First-principles data

MnBa2TeO6 (Fm-3m, #225), ε_biax = +1.5% in the (001) plane, all other strains zero
functional: DFT-PBEsol
remark: not the ground state
lowest zone-center optical phonon frequency (negative if imaginary): 91.49 cm^-1

IrRuW2 (I4/mmm, #139)
functional: DFT-PBEsol
lowest zone-center optical phonon frequency (negative if imaginary): 130.4 cm^-1
ρab (phonon-limited, 300 K): 9.378 micro-ohm cm
c-axis electron-phonon resistivity at 300 K: 13.04 micro-ohm cm
electron-phonon interaction constant lambda: 0.544
mean free path of electrons at 300 K: 6.680 nm

Li2BaSe2 (P-3m1)
functional: PBEsol+D3(BJ)
hole effective mass (harmonic mean over directions): 0.510 mₑ

Nb2N (R-3m, #166)
functional: DFT-HSE06
calculated E_gap: 0.0 eV
measured: Nb2N (hexagonal, P63/mmc): band gap 0 eV (a metal, no gap)

SnPbSSe (R3m, #160), (0001) in-plane biaxial strain of +0.8%
functional: DFT-PBEsol
cell volume per atom: 26 Å³/atom

Y4AsBiSb2 (Cmmm, #65), (001) in-plane biaxial strain of -1.2%
functional: MACE-MPA-0 (machine-learned potential)
lowest zone-center optical phonon frequency (negative if imaginary): 55.59 cm^-1

RhIrPb2N2 (Pmmm, #47)
functional: vdW-DF
N(E) within ~0.2 eV of EF: 0.389 states/eV per atom

montroydite (HgO) (Pnma, #62), under +2.25% shear between [100] and [001]
functional: r2SCAN+D3(BJ)
remark: without LO-TO splitting
highest-frequency Γ mode without LO–TO splitting: 593 cm^-1

Bi2S2Te (C2/m), -1.5% uniaxial strain along [100]
functional: PBE0
calculated E_gap: 2.2 eV

ZrNbAl4 (F-43m), +1% biaxial strain in the (001) plane
functional: DFT-r2SCAN
volumetric mass density: 4.785 g/cm3
average nearest-neighbor distance: 2.755 Å
minimum first-shell coordination distance d_min of Nb: 3.044 Å
longest Nb bond length in the first coordination shell: 3.205 Å
relative change in the (001) interplanar spacing: -0.439 %

NaLiCd3O4 (Cm)
functional: DFT-r2SCAN
cell volume per atom: 14 Å³/atom

CuRb5Sb2 (R-3m, #166)
functional: DFT-PBEsol
hole effective mass (harmonic mean over directions): 1.085 mₑ
polycrystalline shear modulus in the Voigt-Reuss-Hill approximation: 5.27 GPa
aggregate Young's modulus Y (VRH): 14.17 GPa
elastic modulus C11: 28.45 GPa
elastic modulus C12: 12.36 GPa

HfRuNiSi2 (I-4m2)
functional: HSE12
remark: without LO-TO splitting
highest-frequency Γ mode without LO–TO splitting: 546 cm^-1

CuTi2Ge (P4/mmm, #123)
functional: N12
N(E) within ~0.2 eV of EF: 0.995 states/eV per atom
average electron speed at the Fermi level: 2.540 10⁵ m/s

Al2InNP2 (Imm2, #44)
functional: PET-MAD-S 1.6 (machine-learned potential)
formation energy from the elements: -0.7 eV per atom

InHf2O (R3m, #160)
functional: DFT-PBEsol
calculated E_gap: 0.0 eV